Q: What does DFT (PBEsol) give for GaAl2In2Y3N8 (space group Cm) (+2.4% strain applied along the [100] axis)?
A: The harmonic mean of the directional hole effective masses is 1.138 m_e, the strain energy is 5.712 meV/atom and the uniaxial stress (tension positive) is 6.126 GPa.